Calculated properties

Compound, System, Method, Remark, Ir 6s share of the extra electron's orbital in the rearranged anion [%], Ir 5d share of the extra electron's orbital in the rearranged anion [%], Share of the extra electron's orbital in the rearranged anion that lies outside the free atoms' occupied shells [%], Root-mean-square radius of the extra electron's orbital in the rearranged anion [Å]
gaseous Ir(O2CH), name: (formato)iridium, ωB97M-V//ωB97X-D3(BJ), a ground state's spin is unsure, 68, 24, 5, 1.8